DFT results

[DFT-LDA] ordered MoS1.5Se0.5 (space group #164) (remark: doubtful: it includes the strain energy of another functional's geometry): energy difference ΔE with respect to the P3m1 ordered configuration = 1.287 meV/atom
[GGA-PBEsol] LaCuS2 (space group P21/c), -1% uniaxial strain along [010]: theoretical bandgap energy = 1.23 eV
[r²SCAN] TiNbRu2 (space group #225): Fermi-surface average of vF = 3.523 10⁵ m/s
[DFT-LDA] ordered CdBr1.5I0.5 (space group #187): density = 4.792 g/cm^3, mean distance to the closest neighbouring atom = 2.679 angstrom, lattice constant a = 4.673 angstrom, lattice parameter c = 10.84 angstrom, ⟨d⟩ from the Cd site to its 5 NNs = 2.704 angstrom